Simulation summary

According to r2SCAN meta-GGA, Au$_5$Cu(0 1 0) surface (Amm2) (slab thickness = 4.3 Å) has an E$_{vac}$ − E$_F$ of 5.12 eV.

According to SCAN+rVV10, the K$_{Sr}$ defect in HfO$_3$Sr (Pnma) (1-in-8 replacement) has a net spin magnetization integrated over the cell of 0.998 Bohr magnetons and a largest atomic spin magnetic moment of 0.067 Bohr magnetons.

According to HSE06 hybrid DFT, P$_2$S$_6$Th(1 0 1) surface (P4$_2$/m) (slab thickness = 11.3 Å) (remark: doubtful: it includes the strain energy of another functional's geometry) has a surface energy γ of 0.30 J/m².

According to vdW-DF-cx, Pt$_2$Ti$_3$V$_3$ (R32) has a volume of 14.5 Å^3/atom.

According to HSE06 hybrid DFT, Au$_4$In$_3$Sb (Pmm2) (remark: doubtful: it relaxed to a cell whose proportions differ from the given one's by over 8%) has a volume of 21.4 Å^3/atom.

At the DFT (PBEsol) level, a thin (010)-oriented layer of Ag$_3$F$_7$Mn (about 11 Å thick, orientation given in the ordered crystal's axes, with sodium in place of the outermost silver) shows an electron affinity of 4.34 eV.

At the rVV10 level, a neutral Pb-on-Se antisite in MgPbSSe (P-6m2) (32-atom cell) (remark: doubtful) shows a net spin magnetization integrated over the cell of 0.105 Bohr magnetons and a largest atomic spin magnetic moment of 0.030 Bohr magnetons.

According to HSE06 hybrid DFT, Ge$_4$OSe$_7$ (P1) has a formation enthalpy of -0.40 eV per atom.

At the r2SCAN meta-GGA level, the neutral Mg$_{Zn}$ defect (site 2 of 2) in Hg$_2$MgS$_5$Zn$_2$ (R3m) (30-atom simulation cell, with respect to the elemental phases) shows a formation enthalpy of -1.44 eV.

At the vdW-DF3-opt1 level, H$_6$Mg$_2$Ru (Fm-3m) shows a calculated maximum gap around the Fermi energy of 3.079 eV and a calculated highest occupied to lowest unoccupied eigenvalue gap of 3.079 eV.

At the DFT (PBEsol) level, Sn substituting for Ta in β-Li3TaO4 (C2/c) (1 in 4) shows a net spin magnetization integrated over the cell of 1 Bohr magnetons and a largest atomic spin magnetic moment of 0.242 Bohr magnetons.

According to vdW-DF2, the neutral Zr$_{Bi}$ defect in Bi$_2$RuZr$_6$ (P31m) (27-atom simulation cell, with respect to the elemental phases) (remark: doubtful: it includes the strain energy of another functional's geometry) has a formation enthalpy of 0.99 eV.

According to r2SCAN+rVV10, the neutral V$_{Ti}$ defect in CuRh$_9$Ti$_2$ (P4/mmm) (48-atom simulation cell, with respect to the elemental phases) (remark: doubtful: it includes the strain energy of another functional's geometry) has a formation enthalpy of 5.03 eV.

At the vdW-DF-C09 level, a neutral Hg vacancy defect (next to 4 Te) in Hg5SSeTe3 (Cm, #8) (30-atom cell, chemical potentials of the pure elements) (remark: doubtful: it includes the strain energy of another functional's geometry) shows a formation enthalpy of 1.27 eV.

According to r2SCAN meta-GGA, the Rh$_{Ti}$ defect in B2 RuTi (Pm-3m) (1-in-16 replacement) has an a-axis lattice constant of 3.064 angstrom, a mean distance between the dopant and its 8 nearest neighbours of 2.708 angstrom and a relative change in mean atomic volume of -0.307 %.

According to MS-B86bl, the In$_{Ge}$ defect in BeGeHgSe$_4$ (I-4) (1-in-5 replacement) (remark: doubtful: it includes the strain energy of another functional's geometry) has a ΔE$_{sub}$ of 0.47 eV.

According to DFT (PBEsol), the neutral C$_{i}$ defect in Ca$_3$Ge$_3$Pt$_2$ (P2$_1$/m) (32 atoms per supercell) has an electronic DOS in a window of about ±0.4 eV centered on the Fermi energy of 0.473 states/eV per atom.

At the r2SCAN meta-GGA level, Al$_2$Ga$_3$InN$_6$ (C2) (remark: doubtful) shows a harmonic average of the effective mass of holes over crystal directions of 0.511 mₑ.

According to DFT (PBEsol), the neutral V$_{Mg}$ defect (site 1 of 2) in HfMg$_2$N$_4$Ti (P2/m) (32-atom simulation cell, with respect to the elemental phases) has a formation enthalpy of 5.25 eV.

At the r2SCAN meta-GGA level, the neutral O$_{i}$ defect in Heusler Au$_2$InZr (Fm-3m) (32 atoms per supercell) shows a largest displacement of a host atom of 0.577 angstrom.

According to DFT (PBEsol), GeS$_2$Sc$_3$ (P-3m1) has a formation enthalpy of -1.62 eV per atom.

At the N12 level, AlNZr$_6$ (R-3) shows an electronic DOS in a window of about ±0.2 eV centered on the Fermi energy of 0.984 states/eV per atom.

According to r2SCAN meta-GGA, Al substituting for Ta in wolframite-type GaTaO4 (P2/c) (1 in 4) (remark: doubtful) has a ΔE$_{sub}$ of 5.15 eV.

At the PET-OMat-S (machine-learned potential) level, Ag$_8$Sb (I4/mmm) shows a volume of 18.7 Å^3/atom.